Computed values

At the r2SCAN+rVV10 level, the reaction O-H* + WCl5 → O-WCl4* + HCl at a full inhibitor layer of acetic acid (bound by AcOH + OH* → C2H3O2* + H2O; 5.4 per nm²) on amorphous Al₂O₃ with 7.2 OH/nm² (in-plane cell area 1.11 nm²) (remark: a surface atom is drawn up, over an unknown barrier; an unconfirmed saddle; one patch of a glass that a learned potential made; other bonds change too; the reference layer relaxed to a lower form; the slab has a lower form) shows a reacting H-Cl distance at the transition state of 1.45 Å, a reacting W-O distance at the transition state of 1.86 Å, a reacting O-H distance at the transition state of 1.35 Å and a reacting W-Cl distance at the transition state of 2.76 Å. At the r2SCAN+rVV10 level, the reaction O-H* + MoCl5 → O-MoCl4* + HCl at a full inhibitor layer of (dimethylamino)trimethylsilane (bound by SiMe3(NMe2) + H* → SiC3H9* + C2H7N; 2.8 per nm²) on amorphous SiO₂ with 4.1 OH/nm² (in-plane cell area 1.45 nm²) (remark: an unconfirmed saddle; one patch of a glass that a learned potential made; the slab has a lower form) shows a reacting H-Cl distance at the transition state of 1.42 Å, a reacting Mo-O distance at the transition state of 2.03 Å, a reacting O-H distance at the transition state of 1.39 Å and a reacting Mo-Cl distance at the transition state of 2.66 Å.